Computed values

monoclinic disilver carbonate by PET-OMAD-S (machine-learned potential) => arithmetic mean of the Voigt and Reuss shear moduli 18.47 GPa, isotropic Young's modulus in the Voigt–Reuss–Hill (VRH) scheme 50.81 GPa, ν_H 0.376, isotropic aggregate V_P 3.855 km s⁻¹, aggregate shear-wave velocity V_S 1.721 km s⁻¹, Θ_D (elastic) 250.8 K
BaAuCd3 in No. 107 by PET-OMat-S (machine-learned potential) => arithmetic mean of the Voigt and Reuss shear moduli 13.82 GPa, isotropic Young's modulus in the Voigt–Reuss–Hill (VRH) scheme 37.43 GPa, elastic modulus C11 55.72 GPa, elastic modulus C12 32.91 GPa, elastic modulus C13 36.45 GPa, elastic modulus C33 65.25 GPa
LuCu2 in No. 227 by SevenNet-l3i5 (machine-learned potential) => arithmetic mean of the Voigt and Reuss shear moduli 28.04 GPa, isotropic Young's modulus in the Voigt–Reuss–Hill (VRH) scheme 76.25 GPa, elastic modulus C11 123.2 GPa, elastic modulus C12 74.31 GPa, elastic modulus C44 30.71 GPa, ν_H 0.360
NbCuAg in No. 194 by MACE-MPA-0 (machine-learned potential) => arithmetic mean of the Voigt and Reuss shear moduli 49.18 GPa, isotropic Young's modulus in the Voigt–Reuss–Hill (VRH) scheme 134.2 GPa, highest Γ-point phonon frequency of the simulation cell 211.5 cm-1, energy relative to the composition-weighted average of NbCu2 and NbAg2 in their P6/mmm forms 30.33 meV atom⁻¹, ν_H 0.365, isotropic aggregate V_P 4.969 km s⁻¹
Al3Ge in No. 221 by PET-OMAD-S (machine-learned potential) => arithmetic mean of the Voigt and Reuss shear moduli 19.87 GPa, isotropic Young's modulus in the Voigt–Reuss–Hill (VRH) scheme 54.62 GPa, elastic modulus C11 90.84 GPa, elastic modulus C12 63.34 GPa, elastic modulus C44 25.43 GPa, ν_H 0.374
CsK4ClI4 in No. 71 by MACE-MPA-0 (machine-learned potential) => arithmetic mean of the Voigt and Reuss shear moduli 5.60 GPa, isotropic Young's modulus in the Voigt–Reuss–Hill (VRH) scheme 14.38 GPa, highest Γ-point phonon frequency of the simulation cell 131.2 cm-1, energy relative to the composition-weighted average of Cs5ClI4 and K5ClI4 in their Immm forms 9.395 meV atom⁻¹, ν_H 0.285, isotropic aggregate V_P 2.479 km s⁻¹
CaIn2PbBr6 in No. 146 by SevenNet-0 (machine-learned potential) => arithmetic mean of the Voigt and Reuss shear moduli 5.18 GPa, isotropic Young's modulus in the Voigt–Reuss–Hill (VRH) scheme 14.41 GPa, elastic modulus C11 32.77 GPa, elastic modulus C12 23.59 GPa, elastic modulus C13 18.41 GPa, elastic modulus C33 22.12 GPa
TaPdCu4 in No. 216 by PET-OMat-S (machine-learned potential) => arithmetic mean of the Voigt and Reuss shear moduli 77.88 GPa, isotropic Young's modulus in the Voigt–Reuss–Hill (VRH) scheme 202.9 GPa, elastic modulus C11 272.8 GPa, elastic modulus C12 120.2 GPa, elastic modulus C44 78.98 GPa, ν_H 0.302
AuSnSb in No. 198 by DFT-HSE06 => arithmetic mean of the Voigt and Reuss shear moduli 24.05 GPa, isotropic Young's modulus in the Voigt–Reuss–Hill (VRH) scheme 65.54 GPa, elastic modulus C11 137.2 GPa, elastic modulus C12 50.33 GPa, elastic modulus C44 15.83 GPa, ν_H 0.362
GaAl5P5Sb in No. 156 by PET-OMat-S (machine-learned potential) => arithmetic mean of the Voigt and Reuss shear moduli 40.64 GPa, isotropic Young's modulus in the Voigt–Reuss–Hill (VRH) scheme 102.6 GPa, elastic modulus C11 128.5 GPa, elastic modulus C12 44.89 GPa, elastic modulus C13 38.21 GPa, elastic modulus C33 149.8 GPa
Sn2HfSiO8 in Cmm2 by PET-OMAD-S (machine-learned potential) => arithmetic mean of the Voigt and Reuss shear moduli 106.2 GPa, isotropic Young's modulus in the Voigt–Reuss–Hill (VRH) scheme 273.6 GPa, ν_H 0.287, isotropic aggregate V_P 7.055 km s⁻¹, aggregate shear-wave velocity V_S 3.853 km s⁻¹, Θ_D (elastic) 574.2 K
TaIrSi in No. 216 by PET-OMat-S (machine-learned potential) => arithmetic mean of the Voigt and Reuss shear moduli 74.82 GPa, isotropic Young's modulus in the Voigt–Reuss–Hill (VRH) scheme 200.2 GPa, elastic modulus C11 285.0 GPa, elastic modulus C12 165.5 GPa, elastic modulus C44 86.96 GPa, ν_H 0.338
K5H3F2 in C2/m by DFT-PBEsol => arithmetic mean of the Voigt and Reuss shear moduli 13.65 GPa, isotropic Young's modulus in the Voigt–Reuss–Hill (VRH) scheme 33.50 GPa, ν_H 0.227, isotropic aggregate V_P 4.478 km s⁻¹, aggregate shear-wave velocity V_S 2.660 km s⁻¹
Sr2IrZn in No. 160 by MACE-MPA-0 (machine-learned potential) => arithmetic mean of the Voigt and Reuss shear moduli 12.34 GPa, isotropic Young's modulus in the Voigt–Reuss–Hill (VRH) scheme 31.85 GPa, elastic modulus C11 72.28 GPa, elastic modulus C12 34.37 GPa, elastic modulus C13 7.08 GPa, elastic modulus C33 26.71 GPa
MgCd2ZnTe4 in No. 25 by PET-MAD-S 1.6+D3(BJ) (machine-learned potential) => arithmetic mean of the Voigt and Reuss shear moduli 15.17 GPa, isotropic Young's modulus in the Voigt–Reuss–Hill (VRH) scheme 40.56 GPa, ν_H 0.337, isotropic aggregate V_P 3.413 km s⁻¹, aggregate shear-wave velocity V_S 1.694 km s⁻¹, Θ_D (elastic) 177.6 K
MgZnGeO4 in No. 74 by rigid-ion Morse (force field) => arithmetic mean of the Voigt and Reuss shear moduli 78.11 GPa, isotropic Young's modulus in the Voigt–Reuss–Hill (VRH) scheme 203.7 GPa, highest Γ-point phonon frequency of the simulation cell 849.0 cm-1, ν_H 0.304, isotropic aggregate V_P 7.322 km s⁻¹, aggregate shear-wave velocity V_S 3.886 km s⁻¹
PtZn2Cu4 in I4/mmm by MACE-MPA-0 (machine-learned potential) => arithmetic mean of the Voigt and Reuss shear moduli 45.66 GPa, isotropic Young's modulus in the Voigt–Reuss–Hill (VRH) scheme 121.6 GPa, elastic modulus C11 224.1 GPa, elastic modulus C12 49.42 GPa, elastic modulus C13 94.50 GPa, elastic modulus C33 157.2 GPa
magnesium metaphosphate in No. 162 by SevenNet-0 (machine-learned potential) => arithmetic mean of the Voigt and Reuss shear moduli 96.08 GPa, isotropic Young's modulus in the Voigt–Reuss–Hill (VRH) scheme 196.5 GPa, elastic modulus C11 284.9 GPa, elastic modulus C12 12.49 GPa, elastic modulus C13 -15.10 GPa, elastic modulus C33 133.8 GPa
Mg6Cu2Pd in No. 164 by MACE-MPA-0 (machine-learned potential) => arithmetic mean of the Voigt and Reuss shear moduli 21.41 GPa, isotropic Young's modulus in the Voigt–Reuss–Hill (VRH) scheme 56.87 GPa, elastic modulus C11 99.28 GPa, elastic modulus C12 44.50 GPa, elastic modulus C13 23.81 GPa, elastic modulus C33 113.4 GPa
MgZr3Cu2NiAl2 in Amm2 by PET-OMat-S (machine-learned potential) => arithmetic mean of the Voigt and Reuss shear moduli 41.61 GPa, isotropic Young's modulus in the Voigt–Reuss–Hill (VRH) scheme 110.8 GPa, ν_H 0.331, isotropic aggregate V_P 5.299 km s⁻¹, aggregate shear-wave velocity V_S 2.666 km s⁻¹, Θ_D (elastic) 346.5 K
MgY2Sc in No. 123 by PET-MAD-S 1.6 (machine-learned potential) => arithmetic mean of the Voigt and Reuss shear moduli 14.33 GPa, isotropic Young's modulus in the Voigt–Reuss–Hill (VRH) scheme 38.29 GPa, elastic modulus C11 60.72 GPa, elastic modulus C12 22.45 GPa, elastic modulus C13 38.16 GPa, elastic modulus C33 38.11 GPa
AuPS2 in Pm by PET-MAD-S 1.6+D3(BJ) (machine-learned potential) => arithmetic mean of the Voigt and Reuss shear moduli 14.20 GPa, isotropic Young's modulus in the Voigt–Reuss–Hill (VRH) scheme 36.28 GPa, ν_H 0.278
Cd4Zn2SSe5 in No. 156 by PET-OMat-S (machine-learned potential) => arithmetic mean of the Voigt and Reuss shear moduli 17.85 GPa, isotropic Young's modulus in the Voigt–Reuss–Hill (VRH) scheme 47.70 GPa, elastic modulus C11 71.06 GPa, elastic modulus C12 37.45 GPa, elastic modulus C13 33.23 GPa, elastic modulus C33 88.03 GPa
AgCuAl2O4 in No. 187 by DFT-PBEsol => arithmetic mean of the Voigt and Reuss shear moduli 71.22 GPa, isotropic Young's modulus in the Voigt–Reuss–Hill (VRH) scheme 188.3 GPa, elastic modulus C11 302.7 GPa, elastic modulus C12 81.99 GPa, elastic modulus C13 82.71 GPa
V2NbNi in P4/mmm by MACE-MPA-0 (machine-learned potential) => arithmetic mean of the Voigt and Reuss shear moduli 35.01 GPa, isotropic Young's modulus in the Voigt–Reuss–Hill (VRH) scheme 98.32 GPa, elastic modulus C11 227.4 GPa, elastic modulus C12 175.2 GPa, elastic modulus C13 125.6 GPa, elastic modulus C33 236.3 GPa
Mg6NPAs2 in No. 225 by SevenNet-l3i5 (machine-learned potential) => arithmetic mean of the Voigt and Reuss shear moduli 15.60 GPa, isotropic Young's modulus in the Voigt–Reuss–Hill (VRH) scheme 42.89 GPa, elastic modulus C11 133.2 GPa, elastic modulus C12 18.89 GPa, elastic modulus C44 3.80 GPa, ν_H 0.375
InGa3Al4Sb8 in No. 160 by DFT-PBEsol => arithmetic mean of the Voigt and Reuss shear moduli 28.34 GPa, isotropic Young's modulus in the Voigt–Reuss–Hill (VRH) scheme 71.79 GPa, elastic modulus C11 93.70 GPa, elastic modulus C12 32.07 GPa, elastic modulus C13 27.26 GPa, elastic modulus C33 100.5 GPa
KRb2P in No. 225 by PET-OMat-S+D3(BJ) (machine-learned potential) => arithmetic mean of the Voigt and Reuss shear moduli 5.89 GPa, isotropic Young's modulus in the Voigt–Reuss–Hill (VRH) scheme 15.64 GPa, elastic modulus C11 16.60 GPa, elastic modulus C12 14.40 GPa, elastic modulus C44 14.78 GPa, ν_H 0.328
Ag2LaPtGa in I4mm by PET-MAD-S 1.6 (machine-learned potential) => arithmetic mean of the Voigt and Reuss shear moduli 28.84 GPa, isotropic Young's modulus in the Voigt–Reuss–Hill (VRH) scheme 78.50 GPa, elastic modulus C11 122.4 GPa, elastic modulus C12 85.42 GPa, elastic modulus C13 75.57 GPa, elastic modulus C33 129.2 GPa
BeCdSe2 in No. 31 by DFT-PBEsol => arithmetic mean of the Voigt and Reuss shear moduli 27.60 GPa, isotropic Young's modulus in the Voigt–Reuss–Hill (VRH) scheme 71.97 GPa, ν_H 0.304, isotropic aggregate V_P 4.285 km s⁻¹, aggregate shear-wave velocity V_S 2.275 km s⁻¹
ScInW2N6 in No. 6 by DFT-r2SCAN => arithmetic mean of the Voigt and Reuss shear moduli 50.45 GPa, isotropic Young's modulus in the Voigt–Reuss–Hill (VRH) scheme 132.5 GPa, highest Γ-point phonon frequency of the simulation cell 977.0 cm-1, energy relative to the composition-weighted average of ScWN3 and InWN3 in their P21/m forms 17.96 meV atom⁻¹, ν_H 0.313, isotropic aggregate V_P 5.085 km s⁻¹
TlHSe in No. 2 by PET-MAD-S 1.6+D3(BJ) (machine-learned potential) => arithmetic mean of the Voigt and Reuss shear moduli 8.10 GPa, isotropic Young's modulus in the Voigt–Reuss–Hill (VRH) scheme 19.59 GPa, ν_H 0.210